crystal & symmetry & functional & energy of formation [eV/atom] \\
\hline
tetragonal NaLiSc$_2$Se$_4$ & No. 82 & PBEsol & -1.36 \\